First-principles data

Ga2Te5 in P4/nnc, temperature: 300
functional: r²SCAN+rVV10
lattice thermal conductivity along c at 300 K by the Boltzmann equation in r2SCAN: 1.88 W/(m K)

ordered Mg0.5Zn0.5O in Pmc2_1, temperature: 300
functional: r2SCAN
lattice thermal conductivity along c at 300 K by the Boltzmann equation in r2SCAN: 32.61 W/(m K)

K4ZnSeS2 in P-1, temperature: 300
functional: r2SCAN
lattice thermal conductivity along c at 300 K by the Boltzmann equation in r2SCAN: 0.53 W/(m K)

ordered W0.5Mo0.5S2 in P-6m2, temperature: 300
functional: r²SCAN+rVV10
lattice thermal conductivity along c at 300 K by the Boltzmann equation in r2SCAN: 1.75 W/(m K)
rise in the lattice thermal conductivity in r2SCAN with dispersion forces at 300 K with one isotope of each element: 26.5 %

BaMg4Sb2Sn in R-3m, temperature: 300
functional: r2SCAN
lattice thermal conductivity along c at 300 K by the Boltzmann equation in r2SCAN: 4.51 W/(m K)

BiGaNaSb3 in Pnma, temperature: 300
functional: r²SCAN+rVV10
lattice thermal conductivity along c at 300 K by the Boltzmann equation in r2SCAN: 0.38 W/(m K)

ordered Ga0.25Al0.75As in P-43m, temperature: 300
functional: r2SCAN
lattice thermal conductivity along c at 300 K by the Boltzmann equation in r2SCAN: 48.66 W/(m K)

P3SiW in P3m1, temperature: 300
functional: r²SCAN+rVV10
lattice thermal conductivity along c at 300 K by the Boltzmann equation in r2SCAN: 2.41 W/(m K)

B2C8Sr in Ima2, temperature: 300
functional: r2SCAN
lattice thermal conductivity along c at 300 K by the Boltzmann equation in r2SCAN: 77.87 W/(m K)

BiNdO6Te in P2_12_12_1, temperature: 300
functional: r2SCAN
lattice thermal conductivity along c at 300 K by the Boltzmann equation in r2SCAN: 1.89 W/(m K)

2H-AlCuO2 in P6_3/mmc, temperature: 300
functional: r2SCAN
lattice thermal conductivity along c at 300 K by the Boltzmann equation in r2SCAN: 82.47 W/(m K)
experiment: AlCuO2 (delafossite, R-3m): thermal conductivity 3.5 W/(m K) (298 K, bulk material)

Ag2CdSnTe4 in I-4, temperature: 300
functional: r2SCAN
lattice thermal conductivity along c at 300 K by the Boltzmann equation in r2SCAN: 1.39 W/(m K)

AsB2O6Rb in Pna2_1, temperature: 300
functional: r2SCAN
lattice thermal conductivity along c at 300 K by the Boltzmann equation in r2SCAN: 1.89 W/(m K)

Ca3Li2O4 in R-3m, temperature: 300, grain: 20
functional: r2SCAN
lattice thermal conductivity along c at 300 K by the Boltzmann equation in r2SCAN: 9.45 W/(m K)

PdPtS2 in P42/m, temperature: 300
functional: r2SCAN
lattice thermal conductivity along c at 300 K by the Boltzmann equation in r2SCAN: 24.42 W/(m K)
rise in the lattice thermal conductivity in r2SCAN at 300 K with one isotope of each element: 9.0 %

InAlF6 in R-3, temperature: 300
functional: r2SCAN
lattice thermal conductivity along c at 300 K by the Boltzmann equation in r2SCAN: 7.75 W/(m K)